With r²SCAN+rVV10, we obtain for reconstructed hydroxylated tetragonal SrTiO₃(001) with SrO termination, μ2-OH bridging two Sr plus lattice OH, after adsorption of 6.6 HCl/nm² (1.21 nm² cell) (remark: a rebuilt layer, which a real surface needn't reach; from a provisional projection) a mean ICOHP of the intact back bonds to Sr, Ti before the modification (surface O bonded to 1 H of the added atoms) of -3.05 eV and a mean ICOHP of the intact back bonds to Sr, Ti after the modification (surface O bonded to 1 H of the added atoms) of -1.92 eV.